RbMg4Sb2As in P4/mmm, no. 123 by r2SCAN+rVV10 shifted to the HSE06 gap → refractive index at 589 nm (across c) 3.26, refractive index at 589 nm (along c) 3.21
OsSi4As4 in P1, no. 1 by r2SCAN shifted to the HSE06 gap → refractive index at 589 nm (at 24° from c) 4.02, refractive index at 589 nm (at 20° from b) 4.11, refractive index at 589 nm (at 39° from a) 4.23